Computed values

Task: estimate the r²SCAN result for an O atom (neighbours Ga at 1.87 Å (which has 4 O), Zn at 1.98 Å (4 O), In at 2.14 Å (5 O), Ga at 2.20 Å (5 O); 2.88 Å from the defect) at an O vacancy holding one H (charge 0; as H on metal; the missing O was bonded to 3 In; nearest metals In at 2.1 Å, In at 2.1 Å, In at 2.2 Å, Zn at 2.9 Å and Ga at 3.5 Å) in InGaZnO4 quenched into the amorphous state at 3 K ps⁻¹ (remark: a learned potential made the glass; it may ionize in a larger cell; this form is never the stable one in HSE06).
Answer: local s spin magnetization inside the PAW sphere 0.004 electrons and p-electron spin moment of the atom within its PAW sphere 0.028 electrons